Computed values

Task: estimate the rev-vdW-DF2 result for Al(CH3CH(CH2)CH3)(Me-amd) adsorbed on Al/Ni-terminated NiAl(110) (Me-amd: N,N'-dimethylacetamidinate).
Answer: shortest Al–Ni bond length between adsorbate and surface 2.35 Å, nearest-neighbor distance from adsorbate Al to surface Al 2.94 Å, shortest N–Al bond length between adsorbate and surface 2.21 Å, longest Al-C bond length in the adsorbate 2.44 Å, longest C-C bond length in the adsorbate 1.54 Å and longest Al-N bond length in the adsorbate 2.02 Å

Task: estimate the rev-vdW-DF2 result for Al(CH3)3(ads) on Ni(111) (remark: some starts fell apart, so it may be short-lived).
Answer: shortest Al–Ni bond length between adsorbate and surface 2.37 Å, shortest C–Ni bond length between adsorbate and surface 2.07 Å and longest Al-C bond length in the adsorbate 2.23 Å